## low-density amorphous InGaZnO4 (4.75 g/cm³), O atom (bonded to 1 In, 1 Ga and 1 Zn; 2.98 Å from the defect) at interstitial H (charge -1; as H on metal; nearest metals Ga at 1.6 Å, Zn at 2.1 Å, Ga at 3.2 Å, Zn at 3.4 Å and In at 3.7 Å)
r²SCAN results
remark: not checked against measurements; a learned potential made the glass; usually not the lowest form at this charge; without the cell's charged background, about 0.2 eV higher per unit of positive charge; with the core hole its sign may differ
O 1s XPS binding energy shift (initial-state approximation) referenced to the mean of all O sites in the defect-free film: -1.15 eV
initial-state contribution to the O 1s binding energy shift, referenced to the same atom with no defect present: -0.19 eV